{"compound": "Cs2SrMg2S4", "space_group": "C2/m, No. 12", "system": "biaxially strained by -0.8% in the (001) plane", "method": "hybrid DFT (HSE06)", "theoretical Eg^dir [eV]": 3.765, "strain energy Es [meV/atom]": 0.765, "mean in-plane stress σ∥ (positive = tensile) [GPa]": -0.518}
{"compound": "OsInO4", "space_group": "P2_1/c, No. 14", "method": "DFT-PBEsol", "cell volume per atom [Å³ per atom]": 12}
{"compound": "A-type yttrium oxide", "system": "biaxially strained by +0.8% in the (0001) plane", "method": "DFT (r2SCAN)", "lattice parameter a [Å]": 3.685, "c lattice constant [Å]": 5.795, "calculated density [g/cm3]": 5.503, "mean NN distance [Å]": 2.282, "shortest bond length from Y to its first coordination sphere [Å]": 2.209, "longest Y bond length in the first coordination shell [Å]": 2.572, "experiment": "unstrained Y2O3 (cubic, Ia-3): density 5 g/cm³"}
{"compound": "MoWO6", "space_group": "P4/n, No. 85", "method": "AM05", "electron effective mass [m_0]": 0.23}